According to r2SCAN meta-GGA, Sr₂AcNpN₄ (space group P2/m) has a Np–N nearest-neighbor distance of 2.11 angstrom, an Ac–N nearest-neighbor distance of 2.60 angstrom and a Sr–N nearest-neighbor distance of 2.66 angstrom.
According to r2SCAN meta-GGA, Rb₂Mg(SeO₃)₂ (space group R3̄m) has a Se–O nearest-neighbor distance of 1.70 angstrom, a Mg–O nearest-neighbor distance of 2.15 angstrom and a Rb–O nearest-neighbor distance of 2.97 angstrom.
At the r2SCAN meta-GGA level, Y₂Au₆Zn (space group P3̄m1) shows an Au–Zn nearest-neighbor distance of 2.56 angstrom and an Y–Au nearest-neighbor distance of 3.07 angstrom.
According to r2SCAN+rVV10, Au2Sb3 (space group R-3m) has an Au–Sb nearest-neighbor distance of 2.74 angstrom.
According to r2SCAN meta-GGA, HgZnF₅ (space group C2/c) has a Zn–F nearest-neighbor distance of 1.95 angstrom and a Hg–F nearest-neighbor distance of 2.05 angstrom.
At the r2SCAN+rVV10 level, C₂₆H₁₈N₆PtS₄ (space group P1̄) shows a C–H nearest-neighbor distance of 1.08 angstrom, a C–N nearest-neighbor distance of 1.16 angstrom, a first-neighbor distance r(C–C) of 1.37 angstrom, a C–S nearest-neighbor distance of 1.73 angstrom and a Pt–S nearest-neighbor distance of 2.28 angstrom.
At the r2SCAN meta-GGA level, Sc3Cu2Ag (space group P4/mmm) shows a Sc–Cu nearest-neighbor distance of 2.80 angstrom and a Sc–Ag nearest-neighbor distance of 2.95 angstrom.
According to r2SCAN+rVV10, C₈H₂₀CdI₄N₂ (space group P2/c) has a H–C nearest-neighbor distance of 1.09 angstrom, a N–C nearest-neighbor distance of 1.50 angstrom and a Cd–I nearest-neighbor distance of 2.79 angstrom.
According to r2SCAN meta-GGA, Ba₃CuAu₂ (space group Pnma) has a Cu–Au nearest-neighbor distance of 2.70 angstrom and a Ba–Cu nearest-neighbor distance of 3.26 angstrom.
At the r2SCAN+rVV10 level, C16H13BBrNO2 (space group P21) shows a C–H nearest-neighbor distance of 1.08 angstrom, a first-neighbor distance r(C–C) of 1.33 angstrom, a C–N nearest-neighbor distance of 1.34 angstrom, a B–O nearest-neighbor distance of 1.37 angstrom and a C–Br nearest-neighbor distance of 1.90 angstrom.
At the r2SCAN meta-GGA level, Ti₃V₃Ir₂ (space group Pmm2) shows a first-neighbor distance r(V–V) of 2.40 angstrom, a Ti–V nearest-neighbor distance of 2.41 angstrom, a first-neighbor distance r(Ti–Ti) of 2.45 angstrom, a V–Ir nearest-neighbor distance of 2.69 angstrom and a Ti–Ir nearest-neighbor distance of 2.70 angstrom.
According to r2SCAN+rVV10, Rb₂Cu₂HfSe₄ (space group C2/m) has a Cu–Se nearest-neighbor distance of 2.44 angstrom, a Hf–Se nearest-neighbor distance of 2.69 angstrom and a Rb–Se nearest-neighbor distance of 3.34 angstrom.
At the r2SCAN meta-GGA level, Ba₂PdAu (space group P2₁/m) shows a Pd–Au nearest-neighbor distance of 2.96 angstrom and a Ba–Pd nearest-neighbor distance of 3.34 angstrom.
According to r2SCAN meta-GGA, Sc3InO (space group Imma) has a Sc–O nearest-neighbor distance of 2.19 angstrom and a Sc–In nearest-neighbor distance of 3.04 angstrom.
At the r2SCAN+U level, Cu₂UO₂(PO₄)₂ (space group C2/m) shows a P–O nearest-neighbor distance of 1.51 angstrom, a U–O nearest-neighbor distance of 1.81 angstrom and a Cu–O nearest-neighbor distance of 1.97 angstrom.
According to r2SCAN+rVV10, Ba2PdBi6 (space group P-3m1) has a Pd–Bi nearest-neighbor distance of 2.85 angstrom and a Ba–Bi nearest-neighbor distance of 3.65 angstrom.